Computed values

RhCo$_{2}$Ni in P4mm, neutral Rh$_\text{Co}$ (next to 8 Co and 4 Ni), 32-atom supercell, elemental reference states; DFT (PBEsol); E$_{form}$ 0.14 eV